Simulation summary

* Mg2C3 (magnesium sesquicarbide) [C2/m, no. 12]: r2SCAN+rVV10 calculated minimum direct energy gap 2.658 eV